Simulation summary

Li3BrI2 in Imm2 was studied in GGA-PBEsol, where its volume per atom equals 29.2 A^3/atom.
Within r²SCAN, BeHgZn2S4 in I-42m is found to have a volume per atom of 19.4 A^3/atom.